| compound | symmetry | case | method | remark | shortest P–O bond length at the defect [Å] |
|---|---|---|---|---|---|
| α-quartz silicon dioxide | P3221 | pair made of Si-site P and a Si vacancy, C1 geometry, q = -3 | HSE06 at r²SCAN's lattice | further local modes may be missing | 1.446 |